Calculated properties

When O_Si defect 4.5 Å beneath the Mo/Si-terminated tetragonal MoSi2(110) surface is calculated with RPBE on rescaled rev-vdW-DF2 geometries (remark: the same calculation in rev-vdW-DF2 missed its lab check on pure metals), the substitution energy ΔE_sub (O reservoir: H2O gas minus H2, Si reservoir: solid Si) is 4.07 eV.